DFT results

## a free-standing (101) film of 8 cation layers cut from polar orthorhombic (Pca21) HfO2, polar axis c, with 1 × (Cl⁻ added on the positive face and H⁺ added on the negative face) per 36 Å² cell
r2SCAN+rVV10 results
remark: not checked against measurements
cation layer 1–2 spacing change vs. bulk (layer 1 at the positive polar face): -10.3 %
cation layer 2–3 spacing change vs. bulk (layer 1 at the positive polar face): 3.7 %
cation layer 3–4 spacing change vs. bulk (layer 1 at the positive polar face): -3.1 %
cation layer 4–5 spacing change vs. bulk (layer 1 at the positive polar face): 2.3 %
cation layer 5–6 spacing change vs. bulk (layer 1 at the positive polar face): -2.2 %
cation layer 6–7 spacing change vs. bulk (layer 1 at the positive polar face): 5.5 %

## free-standing (100) slab of polar orthorhombic (Pca21) Hf₀.₅Zr₀.₅O₂ with 2 cation layers, polar c axis, layer-by-layer Hf/Zr ordering, 2 adsorbed H₂O per face per 26 Å² surface unit cell
r2SCAN+rVV10 results
remark: not checked against measurements
cation layer 1–2 spacing change vs. bulk (layer 1 at the positive polar face): 1.9 %

## unsupported (100) nanosheet comprising 6 cationic layers of antipolar Pbca-ZrO₂, top and bottom surfaces each with 4 H₂O added per 27 Å², Miller indices of the 10.1 × 5.3 × 5.1 Å cell
r2SCAN+rVV10 results
remark: not checked against measurements
(d_1,2 − d_bulk)/d_bulk for cation planes numbered from the surface (mean over both sides of the slab): -0.3 %
(d_2,3 − d_bulk)/d_bulk for cation planes numbered from the surface (mean over both sides of the slab): -0.1 %
(d_3,4 − d_bulk)/d_bulk for cation planes numbered from the surface (mean over both sides of the slab): 0.1 %

## unsupported 6-cation-layer slab model of the brookite TiO₂ (100) surface, indexed with a = 9.2 Å, b = 5.4 Å, c = 5.1 Å, 1 × (O → 2 F) per 28 Å² surface cell on each side
r2SCAN+rVV10 results
remark: not checked against measurements
(d_1,2 − d_bulk)/d_bulk for cation planes numbered from the surface (mean over both sides of the slab): -1.2 %
(d_2,3 − d_bulk)/d_bulk for cation planes numbered from the surface (mean over both sides of the slab): -0.1 %
(d_3,4 − d_bulk)/d_bulk for cation planes numbered from the surface (mean over both sides of the slab): -0.7 %